Calculated properties

low-density non-crystalline InGaZnO4 (mass density 5.24 g/cm³), In atom (bonded to 5 O at 2.05 to 2.23 Å), defect-free, quenched sample 3
functional: r2SCAN with semicore states
remark: such values missed their lab check, which had only other elements; a learned potential made the glass
¹¹⁵In C_Q: -289 MHz

SiO2 (P3121, no. 152), α-quartz structure, in shear on (10-11) along [-12-10], other stresses relaxed
functional: DFT-r2SCAN
remark: the indices depend on the axes' setting, which may be turned 180° about c from the usual one
normal strain ε_n across the shear plane at γ = 1.4%: 0.0 %
normal strain ε_n across the shear plane at γ = 3.5%: -0.1 %
normal strain ε_n across the shear plane at γ = 7%: -0.4 %
normal strain ε_n across the shear plane at γ = 10.5%: -0.7 %
normal strain ε_n across the shear plane at γ = 14%: -1.1 %
normal strain ε_n across the shear plane at γ = 17.5%: -1.5 %

Si(100)-(2×1), with one H on each dimer atom, reaction AcOH → C2H4O2* (in which the surface's Si-Si bond parts; AcOH = acetic acid), 1.18 nm² cell
functional: ωB97M-V//r2SCAN+rVV10
remark: not checked against measurements
ΔE, separated reactants → adsorbed products, annealed surface: -0.82 eV

clean Ru(0001), reaction Hf(NEtMe)4 → C12H31HfN4* + H* (by C-H scission; Hf(NEtMe)4 = tetrakis(ethylmethylamido)hafnium) at a full inhibitor layer of butanethiol (bound by BuSH → C4H9S* + ½ H2; 5.7 per nm²), less one molecule per cell,, 1.57 nm² cell
functional: r2SCAN+rVV10
remark: not checked against measurements
energy of the transition state with respect to the separated reactants: 1.12 eV
E_a from the adsorbed state: 1.86 eV
ΔE_TS, inhibited minus uninhibited surface, each at its best site: 4.58 eV
ΔE, separated reactants → adsorbed products: 0.56 eV

amorphous multicomponent oxide with In, Ga and Zn cations in a mole ratio of 1:1:2, O atom (bonded to 1 In, 1 Ga and 1 Zn; 2.63 Å from the defect) at interstitial H (charge -1; as H on metal; nearest metals Zn at 1.7 Å, Ga at 1.7 Å, Zn at 2.9 Å, Zn at 3.0 Å and In at 3.3 Å)
functional: HSE06 on r2SCAN geometries
remark: such values missed their lab check; a learned potential made the glass; usually not the lowest form at this charge; includes a lasting rearrangement of the glass
C_Q(¹⁷O): 4.84 MHz

amorphous In-Ga-Zn oxide (In:Ga:Zn = 1:2:1), O vacancy (charge +1; the missing O was bonded to 3 In; nearest metals In at 2.0 Å, In at 2.2 Å, In at 2.8 Å, Ga at 3.3 Å and Ga at 3.9 Å)
functional: LAK on r2SCAN geometries
remark: not checked against measurements; a learned potential made the glass; this form is never the stable one in HSE06
standard deviation σ of the entire In, Ga and H hyperfine pattern in ESR: 307.1 mT
standard deviation of the full EPR spectrum due to In, Ga and H hyperfine splittings excluding the largest-contributing nucleus: 102.3 mT
spin-density participation ratio normalised to a cell of about 170 atoms: 0.050

gas-phase reaction SnCl3(iPr-amd) → SnCl3 + iPr-amd, iPr-amd: N,N'-diisopropylacetamidinato
functional: a collision-limit estimate on CCSD(T)//PBE0-D3(BJ)
remark: not checked against measurements
log10(k∞,max/s⁻¹) at 200 °C: -16.5
log10(k∞,max/s⁻¹) at 300 °C: -10.0
log10(k∞,max/s⁻¹) at 400 °C: -5.4

monoclinic HfO2 (P21/c, no. 14), Br on the O site, charge +1, on the O site with 3 Hf at 2.04 to 2.14 Å, atom: O with 4 Hf at 2.02 to 2.27 Å, 4.4 Å from the defect
functional: r2SCAN ΔSCF
remark: such values missed their lab check
O 1s binding energy shift with respect to the corresponding site in the pristine bulk: 0.66 eV
O 1s XPS chemical shift vs. the mean of all oxygen sites in the defect-free crystal: 0.90 eV
O 1s initial-state CLS vs. the equivalent site in defect-free bulk: 0.60 eV
final-state contribution to the O 1s core-level shift relative to the same site in the perfect crystal: 0.06 eV

surface reaction MoO(N(CH3)2)(ads) → Mo(N(CH3)2)(ads) + O(ads) on Mo(111)
functional: RPBE//rev-vdW-DF2
remark: this method puts whole depositions too far uphill
ΔE_rxn (species adsorbed separately): 0.36 eV

interstitial F at the (114)[1-10] symmetric tilt grain boundary in C11b WSi2, most stable interstitial site, one solute atom per 0.82 nm²
functional: DFT-r2SCAN
remark: not checked against measurements
segregation energy relative to an interstitial site in bulk WSi2 (negative = favourable): -3.63 eV

pair of neutral Y and I atoms in vacuum, lowest electronic state found, spin-unrestricted
functional: scalar-relativistic r2SCAN
expectation value of the total spin-squared operator S² at r = 2.4 Å: 0.00

loss of one H atom from adsorbed CHCF2 to the Ir(111) surface, leaving CCF2* and H*
functional: rev-vdW-DF2
remark: this method missed its lab check
barrier height from the adsorbed reactant to the transition state: 0.44 eV

a 3-atom Rh cluster on bare RuAl(110), lowest form found, unreacted with the surface
functional: r2SCAN+rVV10
remark: this method missed its lab check; the program warned about an electronic state; the slab's magnetism may be an artefact
−E_form per atom of the adsorbed cluster, relative to isolated adatoms (positive = stable): 0.38 eV
energy to remove one atom from the cluster as an isolated adatom: 0.71 eV
formation energy per atom relative to the bulk metal: 0.58 eV
per-atom atomisation energy of the adsorbed cluster into gas-phase atoms, leaving the clean slab: 5.20 eV

the gas-phase reaction SnFCl3 → SnFCl2 + Cl
functional: PBE0-D3(BJ)
reaction enthalpy for bond cleavage at 298 K: 342.9 kJ mol⁻¹
entropy of reaction, ΔS_rxn (T = 298 K, P = 1 bar): 146 J/(mol K)

the reaction Rh(cyclo[CH2CH2CHCHCH2CHCHCH])* → Rh* + cyclo[CH2CH2CHCHCH2CHCHCH]* on Rh(111)
functional: optB88-vdW//rev-vdW-DF2
remark: the same calculation in rev-vdW-DF2 missed its lab check; a much lower path may exist; DFT didn't follow the whole path
barrier height from the adsorbed reactant to the transition state: 1.21 eV

polar orthorhombic (Pca21) Hf0.5Zr0.5O2 with Ga on 6.25% of the cation sites and compensating vacancies on 1.56% of the O sites, (001) film at +2% biaxial strain, one quasi-random Hf15Zr15Ga2O63 cell, single domain, axis 1 the long one and 3 along the polarization as counted from fluorite
functional: r2SCAN+rVV10
remark: not checked against measurements
piezoelectric constant e33: -1.83 C/m²
piezoelectric constant e31: -2.72 C/m²
piezoelectric constant e32: -1.76 C/m²
piezoelectric constant e15: -0.53 C/m²
piezoelectric constant e24: 0.69 C/m²

gaseous CBrI3, name: bromotriiodomethane
functional: ωB97M-V//ωB97X-D3(BJ)
I 5p AO contribution to the ionized MO (vertical ionization): 100 %
√⟨r²⟩ of the orbital emptied upon vertical ionization: 2.5 Å

Si40C44H60 model of a-SiC:H at 42 at% H, one Ar atom, at one cell's bottleneck, in a ring of 12 Si and 12 C atoms, centred 1.4 Å from the nearest atom of the undisturbed glass, closest contact Ar to H 2.23 Å
functional: rev-vdW-DF2 on r2SCAN+rVV10 geometries
remark: not checked against measurements; the glass is a bond-switching model
energy barrier for permeation from the gas phase to the highest saddle point on the most favourable path through the glass: 2.43 eV
percolation barrier for diffusion through the glass, measured from the deepest site: 2.00 eV

short-circuited TaC(111)/Hf0.5Zr0.5O2(001)/TaC(111) capacitor with a polar Pca2_1 film and C-terminated electrodes, 8 cation planes thick, ordered alloy, rock-salt TaC strained to fit the film, single domain, polarization counted from cubic fluorite
functional: r2SCAN+rVV10
remark: the same calculation in HSE06 missed its lab check; an electrode reconstructed; an interface reacted
electron barrier Φ_e at the interface with negative bound polarization charge: 2.20 eV
electron barrier Φ_e at the interface with positive bound polarization charge: 2.37 eV
hole barrier height for polarization directed away from the interface: 2.47 eV
hole barrier height for polarization directed toward the interface: 2.29 eV

the gas-phase dissociative electron attachment e⁻ + Ta(NtBu)H → Ta(NtBu)⁻ + H
functional: ωB97M-V//ωB97X-D3(BJ)
remark: not checked against measurements; a ground state's spin is unsure; spin-contaminated; lacks the spin-orbit correction
0 K thermochemical limit for the reaction: 2.10 eV

zinc blende Si0.5Ge0.5, vacancy-Ga pair (V_Si–Ga_Si), an ordered alloy, net spin 1 μB at charge -2 and 0 μB at charge -3
functional: DFT-r2SCAN
remark: the same atoms are lower as another defect; the pair isn't bound at some charges; one charge would lose its carrier to a band; this method missed its lab check
triple acceptor level (-3/-2) above E_v: 0.86 eV
triple acceptor level (-3/-2) below E_c: -0.08 eV

ZnEt2 adsorbed on fluorinated anatase TiO2(101), with 5.2 terminal F and 5.2 bridging F per nm², coverage 0.86 per nm², intact
functional: rev-vdW-DF2//r2SCAN+rVV10
remark: not checked against measurements; the gap nearly closes, so it's sensitive to the cell and method
electronic adsorption energy ΔE_ads, exothermic negative: -0.74 eV

tin-doped ZrO2 in the polar Pca2_1 phase, Sn on 3.12% of cation sites, stress-free, one quasi-random Zr31SnO64 cell, single domain, axis 1 the long one and 3 along the polarization as counted from fluorite
functional: DFT (LDA)
remark: not checked against measurements
piezoelectric strain coefficient d33: -3.6 pm/V
piezoelectric strain coefficient d31: -1.3 pm/V
piezoelectric strain coefficient d32: -2.8 pm/V
piezoelectric strain coefficient d15: -2.4 pm/V
piezoelectric strain coefficient d24: 8.4 pm/V
effective piezoelectric coefficient d33,f of a clamped film along c: -5.03 pm/V

loss of one H atom from adsorbed CH3NHCCH2 to the Ni(111) surface, leaving CH2CNHCH2* and H*
functional: optB88-vdW//rev-vdW-DF2
remark: not checked against measurements
ΔE_rxn (species adsorbed separately): 0.11 eV